Computed values

Task: estimate the r2SCAN result for B$_{6}$Hf$_{2}$Y in P6/mmm.
Answer: E$_{form}$ -0.90 eV atom⁻¹

Q: What does r2SCAN give for CZnZr$_{3}$ in Pm$\bar{3}$m?
A: The E$_{form}$ is -0.49 eV atom⁻¹.